Simulation summary

MgPtSi (F-43m) by r2SCAN → total magnetic moment per atom 0.00 μ_B/atom
PtInAl (P4/mmm) by r2SCAN → total magnetic moment per atom 0.00 μ_B/atom
RbBr$_{2}$ (C2/m) by r2SCAN+rVV10 → total magnetic moment per atom 0.00 μ_B/atom
HgMnF6 (R-3) by r2SCAN+U → total magnetic moment per atom 0.38 μ_B/atom
KInMo$_{2}$O$_{8}$ (P$\bar{3}$m1) by r2SCAN → total magnetic moment per atom 0.00 μ_B/atom
KAuS2 (P4/mbm) by r2SCAN+rVV10 → total magnetic moment per atom 0.00 μ_B/atom
CsHgSb (P63/mmc) by r2SCAN+rVV10 → total magnetic moment per atom 0.00 μ_B/atom
TcOs$_{3}$ (P6$_{3}$/mmc) by r2SCAN → total magnetic moment per atom 0.00 μ_B/atom
Tl$_{3}$InBrCl$_{3}$ (R3m) by r2SCAN+rVV10 → total magnetic moment per atom 0.00 μ_B/atom
ScTeBr (Pmmn) by r2SCAN+D4 → total magnetic moment per atom 0.00 μ_B/atom
cubic dysprosium dihydride by r2SCAN (remark: 4f moments left out) → total magnetic moment per atom 0.00 μ_B/atom
AlSnSbO$_{6}$ (P312) by HSE06 → total magnetic moment per atom 0.00 μ_B/atom